First-principles data

HSE06//r2SCAN+rVV10 run on AlN(10-10) carrying 8.6 × 10¹⁴ HCl cm⁻² on a termination of one OH per top Al and one H per top N, removal of one surface atom as AlCl3(g), 0.93 nm² slab cell (remark: not checked against measurements; a rebuilt layer, which a real surface needn't reach; an upper bound; the starting surface has a lower form) finished: removal energy of the most easily removed site found, with surface species providing any ligands = 2.30 eV
r2SCAN+rVV10 run on carbon-alloyed rutile TiO₂ containing 1 C in place of Ti per 16 formula units, symmetry Cm, all stress components zero (remark: not checked against measurements) finished: theoretical Eg = 2.4 eV
harmonic transition-state theory on rev-vdW-DF2 run on reaction Al(C2H5)(acac)* → Al(acac)* + C2H5* on Al/Ru-terminated RuAl(110), acac: acetylacetonate (remark: this method missed its lab check on barriers) finished: log10 of the forward rate constant in s⁻¹ at 200 °C = 8.5, log10 of the forward rate constant in s⁻¹ at 300 °C = 9.7, log10 of the forward rate constant in s⁻¹ at 400 °C = 10.4, 300 °C reverse rate constant per site at unit coverages, log10(k/s⁻¹) = 10.6
optB88-vdW//rev-vdW-DF2 run on decomposition of Al(CH₃)₃* to Al(CH₃)₂* + CH₃* on Cl-covered Al/Ir-terminated IrAl(110) at 7.8 Cl/nm², slab cell with a surface area of 1.02 nm² (remark: the same calculation in rev-vdW-DF2 missed its lab check on clean surfaces' barriers; the layer rearranges into a higher form than its reference, and a lower one may exist; the clean surface was searched harder than the layer; only an estimate, as no saddle converged; it binds differently on the clean surface; the clean surface's value is doubtful) finished: ΔΔE_TS (covered − clean, each vs. gas phase) = 1.10 eV
r2SCAN ΔSCF on r2SCAN+rVV10 geometries run on dehydrated amorphous SiO₂ surface exposing strained silicon atoms and bearing 1.4 free OH groups per square nanometer, C atom (in C8H24N4Ta; bonded to 3 H and N; one of 8 alike) of reacted Ta(NMe2)5 (split into C8H24N4Ta (on O) and C2H6N (on Si)), θ = 0.69 nm⁻² (remark: not checked against measurements; one small patch, and a learned potential made the glass; the surface is metastable, as it has a lower form; other products may be lower) finished: C 1s CLS relative to the C bound to 3 H and N in gas-phase PDMAT = 0.20 eV
PBEsol run on diffusion of Th along the Ir(111)–TaN(0001) coincidence boundary, with N-terminated WC-type TaN, 16:13 surface unit cells, twist angle 13.9°, in-plane strain in TaN of 2.7% and 2.7% (remark: the same calculation in r2SCAN missed its lab check; an idealized interface) finished: migration energy of the Th interstitial or interstitialcy along [1-21] = 3.21 eV
PBEsol ΔSCF on r2SCAN geometries run on wurtzite BeO, beryllium vacancy neighboring a boron atom occupying a beryllium lattice site, charge -1, atom: B with 4 O at 1.42 to 1.55 Å, part of the defect (remark: such values missed their lab check, which had only other elements) finished: B 1s binding energy minus that of boron substituting for beryllium in charge state +1 = -1.49 eV
HSE06 on r2SCAN+rVV10 geometries run on orthorhombic Pca2_1 ZrO₂:Sc (6.25% of cation sites) with compensating vacancies on 1.56% and additional uncompensated vacancies on 3.12% of the O sites, zero stress, single Zr₃₀Sc₂O₆₁ SQS, homogeneous polarization switching via the tetragonal phase finished: theoretical Eg (at the transition state) = 2.0 eV